Calculated properties

formula & symmetry & system & method & result \\
\hline
cubic SrTiO3 & Pm-3m & +1.6% biaxial strain in the (001) plane, other dimensions held & DFT-PBEsol & energy relative to the unstrained structure 7.820 meV per atom; mean in-plane stress σ$_∥$ (positive = tensile) 6.643 GPa \\
B1 iron(II) oxide & - & [110], [001] shear strain component = +1.12% & PET-OMat-S (machine-learned potential) & energy relative to the unstrained structure 0.175 meV per atom; shearing stress 0.508 GPa \\
ordered Zr$_{0.5}$Ti$_{0.5}$Te$_2$ & - & freestanding sheet, -1.2% equibiaxial in-plane strain & DFT-PBE & energy relative to the unstrained structure 2.817 meV per atom; avg. in-plane σ$_{2D}$ (tension > 0) -0.617 N/m \\
strontium zirconate & Pnma, #62 & -1% axial strain in the [010] direction & rigid-ion Morse (force field) & energy relative to the unstrained structure 1.258 meV per atom; uniaxial stress σ (positive in tension) -2.899 GPa \\